Simulation summary

Calculations on Sc5Sb4Se (space group Immm, orthorhombic) with r²SCAN+rVV10 yield a principal EFG component V_zz at Sb of 0.61 10²¹ V/m², a Sb quadrupolar asymmetry parameter η_Q of 0.48 and a highest zero-field quadrupole resonance frequency of antimony-121 of 2.30 MHz. With r²SCAN+rVV10, we obtain for Sc5Ga2Sb (space group Cmcm, orthorhombic) a principal EFG component V_zz at Sb of 10.42 10²¹ V/m², a Sb quadrupolar asymmetry parameter η_Q of 0.12 and a highest zero-field quadrupole resonance frequency of antimony-121 of 40.9 MHz.